DFT results

crystal & symmetry & functional & result \\
\hline
Al$_2$BaCu$_5$ & Immm & r2SCAN & unscreened plasma energy of free electrons 5.27 eV; least unscreened plasma energy over polarisations 4.08 eV; lowest plasmon 11.34 eV; plasmonic quality −ε1/ε2 at 633 nm 1.9; sunlight absorbed by an opaque piece 26 %; daylight through a 10 nm film 41 % \\
AgGa$_2$In & C2/m & r2SCAN & electrons per atom (filled shells, Ga 4s) 1.3; band centre from the Fermi level (filled shells, Ga 4s) -5.79 eV; electrons per atom (filled shells, Ga 4p) 2.0; band centre from the Fermi level (filled shells, Ga 4p) -3.58 eV \\
Cs$_2$La$_6$N$_2$Te$_7$ & C2/m & r²SCAN+rVV10 & electrons per atom (filled shells, Cs 5p) 6.0; band centre from the valence band top (filled shells, Cs 5p) -8.36 eV; electrons per atom (filled shells, La 5d) 1.8; band centre from the valence band top (filled shells, La 5d) -2.16 eV; electrons per atom (filled shells, La 4f) 0.2; band centre from the valence band top (filled shells, La 4f) -0.96 eV \\
Al$_4$Pd$_2$Y$_3$ & C2/m & r2SCAN & width of hyperbolic range 0.00 eV; mean interband ε2 from 800 to 2500 nm 45 \\